Computed values

We ran DFT-HSE06 on Ba₂ScPuO₆ in P1̄ and found that its calculated minimum direct band gap is 2.95 eV.

When BaMgPt₂Zn in I4̄m2 is calculated with DFT-r2SCAN (remark: metallic, and in good metals electrons carry most of the heat), the electronic thermal conductivity κ_e at room temperature estimated using the Wiedemann-Franz law is 41 W/m-K, the bulk-to-shear modulus ratio is 2.76, the longitudinal sound velocity v_L is 3.52 km s⁻¹, the transverse wave speed c_T is 1.74 km s⁻¹, the average sound velocity is 1.95 km s⁻¹, the Debye temp. is 209 K and the κ_min is 0.50 W/m-K.

We ran r2SCAN+rVV10 on C₁₃H₁₄O₃ in P1̄ and found that its elastic stiffness C45 is -0.9 GPa, its elastic stiffness C46 is -0.6 GPa and its elastic stiffness C56 is -1.5 GPa.

When TiW₄ in C2/m is calculated with DFT-r2SCAN, the Drude plasma frequency is 5.62 eV, the rms Fermi velocity ⟨v_F²⟩^(1/2) is 5.95 ×10⁵ m/s, the product of resistivity and mean free path is 10.3 ×10⁻¹⁶ Ω m², the lowest free-carrier plasma energy is 5.22 eV, the largest principal value of ω_p is 6.34 eV and the product of resistivity and electron mean free path along the most favourable axis is 8.13 ×10⁻¹⁶ Ω m².

When RbAgPuCl₅ in C2/c is calculated with r2SCAN+rVV10, the magnetic polarization J is 0.24 T.

When YMnFe in Imma is calculated with DFT-r2SCAN, the V/N is 18.4 Å3/atom.

We ran DFT-r2SCAN on Pa₄H₁₅ in I4̄3d and found that its mean Bader charge on protactinium atoms is 2.14 e and its mean Bader charge on hydrogen atoms is -0.57 e.

We ran DFT-r2SCAN on Pd₆ZnAs₂ in C2/m and found that its d_NN(Pd–As) is 2.53 angstrom and its d_NN(Pd–Zn) is 2.60 angstrom.